DFT results

1. BaSr₂CaPd (P4/mmm): r²SCAN electric field gradient Vzz at Ba 0.69 ×10²¹ V/m², asymmetry parameter of the electric field gradient at Ba 0.00, modulus of the barium nuclear quadrupole coupling e²Qq/h 3.91 MHz, highest Ba NQR frequency 1.96 MHz, asymmetry parameter of the electric field gradient at Sr 0.09
2. IrNb₃S₈ (C2/c): r2SCAN+rVV10 electric field gradient Vzz at Ir -4.97 ×10²¹ V/m², asymmetry parameter of the electric field gradient at Ir 0.20, modulus of the iridium nuclear quadrupole coupling e²Qq/h 98.2 MHz, highest Ir NQR frequency 49.4 MHz
3. Ba₂Pt₂Ga (C2/c): r²SCAN electric field gradient Vzz at Pt 33.3 ×10²¹ V/m², asymmetry parameter of the electric field gradient at Pt 0.51
4. CuAuZn₂ (I4̄m2): r²SCAN electric field gradient Vzz at Au -14.1 ×10²¹ V/m², asymmetry parameter of the electric field gradient at Au 0.00
5. Rh₆AuZn₅ (Immm): r²SCAN electric field gradient Vzz at Au -5.00 ×10²¹ V/m², asymmetry parameter of the electric field gradient at Au 0.17, modulus of the gold nuclear quadrupole coupling e²Qq/h 66.2 MHz, highest Au NQR frequency 33.2 MHz
6. MgIrP (Pnma): r²SCAN electric field gradient Vzz at Ir 14.3 ×10²¹ V/m², asymmetry parameter of the electric field gradient at Ir 0.98
7. Ti3Ni2IrAl3 (P-62m): r²SCAN electric field gradient Vzz at Ir 27.5 ×10²¹ V/m², asymmetry parameter of the electric field gradient at Ir 0.00, modulus of the iridium nuclear quadrupole coupling e²Qq/h 543 MHz, highest Ir NQR frequency 272 MHz
8. IrTe7Cl7 (P-1): r2SCAN+rVV10 electric field gradient Vzz at Ir -4.16 ×10²¹ V/m², asymmetry parameter of the electric field gradient at Ir 0.47, modulus of the iridium nuclear quadrupole coupling e²Qq/h 82.2 MHz, highest Ir NQR frequency 42.6 MHz
9. MgPt12B4 (Im-3): r²SCAN electric field gradient Vzz at Pt -6.49 ×10²¹ V/m², asymmetry parameter of the electric field gradient at Pt 0.64, modulus of the boron nuclear quadrupole coupling e²Qq/h 0.065 MHz
10. Ag₃IrO₄ (P4₁22): r²SCAN electric field gradient Vzz at Ir 10.6 ×10²¹ V/m², asymmetry parameter of the electric field gradient at Ir 0.82, modulus of the iridium nuclear quadrupole coupling e²Qq/h 209 MHz, highest Ir NQR frequency 116 MHz
11. Ba3Ir2H12 (P-3m1): r²SCAN electric field gradient Vzz at Ir -1.01 ×10²¹ V/m², asymmetry parameter of the electric field gradient at Ir 0.00, modulus of the iridium nuclear quadrupole coupling e²Qq/h 19.9 MHz, highest Ir NQR frequency 9.93 MHz
12. Ba₄IrIn (C2/c): r²SCAN electric field gradient Vzz at Ir -21.9 ×10²¹ V/m², asymmetry parameter of the electric field gradient at Ir 0.50, modulus of the iridium nuclear quadrupole coupling e²Qq/h 432 MHz, highest Ir NQR frequency 225 MHz
13. PbHgPaBr₆ (P3̄1c): r2SCAN+rVV10 electric field gradient Vzz at Pb 0.47 ×10²¹ V/m², asymmetry parameter of the electric field gradient at Pb 0.00, electric field gradient Vzz at Hg 0.22 ×10²¹ V/m², asymmetry parameter of the electric field gradient at Hg 0.00, modulus of the mercury nuclear quadrupole coupling e²Qq/h 2.06 MHz, highest Hg NQR frequency 1.03 MHz
14. Pt₃InB (R3̄m): r²SCAN electric field gradient Vzz at Pt -23.9 ×10²¹ V/m², asymmetry parameter of the electric field gradient at Pt 0.66
15. RhPtCu2 (C2/m): r²SCAN electric field gradient Vzz at Pt 2.30 ×10²¹ V/m², asymmetry parameter of the electric field gradient at Pt 0.44
16. Ti2PdPt (Cmmm): r²SCAN electric field gradient Vzz at Pt -6.42 ×10²¹ V/m², asymmetry parameter of the electric field gradient at Pt 0.50
17. Sc₃Ru₂PtGa₃ (P6̄2m): r²SCAN electric field gradient Vzz at Pt 25.6 ×10²¹ V/m², asymmetry parameter of the electric field gradient at Pt 0.00
18. TiNiRhAu (Pmmm): r²SCAN electric field gradient Vzz at Au 10.8 ×10²¹ V/m², asymmetry parameter of the electric field gradient at Au 0.23
19. LaY₂Pt₂ (P4/mbm): r²SCAN electric field gradient Vzz at Pt -19.3 ×10²¹ V/m², asymmetry parameter of the electric field gradient at Pt 0.88
20. CrPd₂Pt (P4/mmm): r²SCAN electric field gradient Vzz at Cr 0.02 ×10²¹ V/m², electric field gradient Vzz at Pt -6.45 ×10²¹ V/m²
21. Ba₂AgAuAs₂ (P6̄m2): r2SCAN+rVV10 electric field gradient Vzz at Au 46.9 ×10²¹ V/m², asymmetry parameter of the electric field gradient at Au 0.00, modulus of the gold nuclear quadrupole coupling e²Qq/h 621 MHz, highest Au NQR frequency 310 MHz
22. Rb₂OsCl₄F₂ (I4/mmm): r2SCAN+rVV10 electric field gradient Vzz at Os 23.2 ×10²¹ V/m², asymmetry parameter of the electric field gradient at Os 0.00
23. Ba₈Rh₃Pt (R3̄m): r2SCAN+rVV10 electric field gradient Vzz at Pt -9.89 ×10²¹ V/m², asymmetry parameter of the electric field gradient at Pt 0.00
24. Ti₄NiIr (P4/mmm): r²SCAN electric field gradient Vzz at Ir -8.03 ×10²¹ V/m², asymmetry parameter of the electric field gradient at Ir 0.00
25. AgHgPO₄ (Fdd2): r²SCAN electric field gradient Vzz at Hg -35.2 ×10²¹ V/m², asymmetry parameter of the electric field gradient at Hg 0.44, modulus of the mercury nuclear quadrupole coupling e²Qq/h 329 MHz, highest Hg NQR frequency 170 MHz
26. BaPtCuBi2 (P21/m): r2SCAN+rVV10 electric field gradient Vzz at Pt -8.99 ×10²¹ V/m², asymmetry parameter of the electric field gradient at Pt 0.10
27. Y₃PdPt₂Sn₃ (P6̄2m): r²SCAN electric field gradient Vzz at Pt 27.0 ×10²¹ V/m², asymmetry parameter of the electric field gradient at Pt 0.00
28. NiAu2ScO6 (C2/c): r2SCAN+U electric field gradient Vzz at Au -13.8 ×10²¹ V/m², asymmetry parameter of the electric field gradient at Au 0.57
29. Hg₂CrTa₂Se₆ (C2/m): r2SCAN+rVV10 electric field gradient Vzz at Hg 1.91 ×10²¹ V/m², asymmetry parameter of the electric field gradient at Hg 0.45, modulus of the mercury nuclear quadrupole coupling e²Qq/h 17.9 MHz, highest Hg NQR frequency 9.23 MHz
30. Ba₂AuSi₂ (C2/m): r²SCAN electric field gradient Vzz at Au 47.8 ×10²¹ V/m², asymmetry parameter of the electric field gradient at Au 0.12, modulus of the gold nuclear quadrupole coupling e²Qq/h 632 MHz, highest Au NQR frequency 317 MHz
31. Mg₄IrPdSi₂ (P6̄m2): r²SCAN electric field gradient Vzz at Ir 9.74 ×10²¹ V/m², asymmetry parameter of the electric field gradient at Ir 0.00, modulus of the iridium nuclear quadrupole coupling e²Qq/h 192 MHz, highest Ir NQR frequency 96.1 MHz
32. Bi₃OsO₇ (P2₁): r²SCAN electric field gradient Vzz at Os -6.44 ×10²¹ V/m², asymmetry parameter of the electric field gradient at Os 0.25, modulus of the osmium nuclear quadrupole coupling e²Qq/h 134 MHz, highest Os NQR frequency 67.6 MHz